First-principles data

With r2SCAN on r2SCAN+rVV10 geometries, we obtain for a surface Ni atom (bonded to 6 Al and 3 Ni, and to P of the adsorbate; 0.2 Å below the adsorbate-free surface's top heavy atom; one of 2 alike) beside reacted PCl3 (split into P (on Al and Ni) and 3 × Cl (on Al and Ni)) on bare NiAl(110) (coverage 1.08 per nm²) (remark: other products may be lower) a Bader charge of Ni (ground state) of -1.56 e and a Bader charge of Ni (with the core hole, counting its charge) of -0.83 e. Calculations on an extra Ni atom in amorphous Si3N4 (charge 0, mean over cells) with r2SCAN meta-GGA (remark: a learned potential made the glass; charge or spin leaves the guest in some cells) yield a Bader charge of Ni (at the transition state of migration) of 0.07 e, a net spin moment (at the transition state of migration) of 0.5 μB, a distance from Ni to its nearest atom (at the transition state of migration) of 1.88 Å and a strain energy of the glass (at the transition state of migration) of 1.82 eV. With r2SCAN meta-GGA, we obtain for Ni migration by the interstitial mechanism in TiB2 (P6/mmm) a Bader charge of Ni (in the lowest state) of -0.42 e, a magnetic moment of Ni (in the lowest state) of 0.0 μB, a relaxation volume (in the lowest state) of 15.8 Å³, a shortest Ni-B distance (in the lowest state) of 1.89 Å and a shortest Ni-Ti distance (in the lowest state) of 2.01 Å. Calculations on a surface Ni atom (bonded to 4 Si, and to Si of the adsorbate; level with the adsorbate-free surface's top heavy atom) beside reacted Si2Cl6 (split into Cl4Si2 (on Ni and Si) and 2 × Cl (on Si)) on bare NiSi (010) substrate (Pnma axes, b < a, c) (surface coverage 0.89 nm⁻²) with r2SCAN on r2SCAN+rVV10 geometries (remark: the thin slab distorts; the surface is metastable, as it has a lower form; other products may be lower) yield a Bader charge of Ni (ground state) of -0.76 e and a Bader charge of Ni (with the core hole, counting its charge) of -0.32 e. Calculations on an extra Ni atom in amorphous Al2O3 (charge +2, mean over cells' lowest sites) with r2SCAN meta-GGA (remark: a learned potential made the glass) yield a Bader charge of Ni of 1.20 e and a net spin moment of 1.5 μB. Calculations on Ni_Au at the (111) CTB in Au (Fm-3m, #225) with r2SCAN meta-GGA yield a Bader charge of Ni (on the site nearest the fault plane) of 0.39 e, a distance from Ni to its nearest atom (on the site nearest the fault plane) of 2.852 Å, a Bader charge of Ni (far from the fault) of 0.39 e, a distance from Ni to its nearest atom (far from the fault) of 2.842 Å and a relaxation volume (far from the fault) of -6.4 Å³. Calculations on an extra Ni atom in amorphous Ni50Zr50 (relaxed from the largest voids, mean over sites) with r2SCAN meta-GGA (remark: a learned potential made the glass) yield a Bader charge of Ni (at rest) of -1.05 e, a Bader volume of Ni (at rest) of 15.8 Å³, a magnetic moment of Ni (at rest) of 0.0 μB and a distance from Ni to its nearest atom (at rest) of 2.36 Å. Calculations on one Ni atom on a free-standing 1H-WSe2 monolayer with an Se tetravacancy, two adjacent sites vacant in both the top and bottom faces (at the relaxed adatom position) with r2SCAN+rVV10 yield a Bader charge of Ni of -0.09 e, a Hirshfeld moment of Ni of 0.00 μB, a net spin moment of 0 μB and a shortest Ni-W distance of 2.39 Å. With r2SCAN+rVV10, we obtain for single Ni atom on free-standing monolayer 1H-MoSe2 with a single Mo vacancy (at the relaxed adatom position) a Bader charge of Ni of 0.39 e, a Hirshfeld moment of Ni of 0.00 μB, a net spin moment of 0 μB, a shortest Ni-Se distance of 2.32 Å and a shortest Ni-Mo distance of 2.88 Å. With r2SCAN+rVV10, we obtain for one Ni atom on defective free-standing monolayer 1H-MoS2 (a single V_S in the upper face) under 4% biaxial tension (adsorbed state for incidence from below) a Bader charge of Ni of 0.43 e, a Hirshfeld moment of Ni of 0.00 μB, a net spin moment of 0 μB, a shortest Ni-S distance of 2.12 Å and a shortest Ni-Mo distance of 2.45 Å. With r2SCAN meta-GGA, we obtain for Ni migration by the vacancy mechanism in WC (P-6m2) (on C's site, paired with a vacancy of C) a Bader charge of Ni (in the lowest state) of -0.89 e, a magnetic moment of Ni (in the lowest state) of 0.0 μB, a relaxation volume (in the lowest state) of 8.4 Å³, a shortest Ni-C distance (in the lowest state) of 2.03 Å and a shortest Ni-W distance (in the lowest state) of 2.22 Å. With r2SCAN meta-GGA, we obtain for Ni on Ti's site in TiAl3 (I4/mmm) a Bader charge of Ni of -1.00 e, a magnetic moment of Ni of 0.0 μB, a relaxation volume of -6.3 Å³ and a shortest Ni-Al distance of 2.60 Å. With rev-vdW-DF2, we obtain for single Ni atom on freestanding 1H-phase TaS2 monolayer with two S vacancies on opposite faces at nearest sites (at the relaxed adatom position) a Bader charge of Ni of -0.53 e, a Hirshfeld moment of Ni of 0.00 μB, a net spin moment of 0 μB and a shortest Ni-Ta distance of 2.45 Å. With r2SCAN meta-GGA, we obtain for Ni diffusing by the vacancy mechanism in ZrN (Fm-3m, #225) (substitutional on the N site, paired with V_N) a Bader charge of Ni (at the transition state) of -1.41 e, a magnetic moment of Ni (at the transition state) of 0.0 μB, a relaxation volume (at the transition state) of 15.9 Å³, a shortest Ni-N distance (at the transition state) of 1.95 Å and a shortest Ni-Zr distance (at the transition state) of 2.37 Å. With r2SCAN meta-GGA, we obtain for Ni migration by the vacancy mechanism in MoSi2 (I4/mmm) (on Si's site, paired with a vacancy of Si) a Bader charge of Ni (in the lowest state) of -0.14 e, a magnetic moment of Ni (in the lowest state) of 0.68 μB, a relaxation volume (in the lowest state) of -1.9 Å³, a shortest Ni-Si distance (in the lowest state) of 2.42 Å and a shortest Ni-Mo distance (in the lowest state) of 2.60 Å.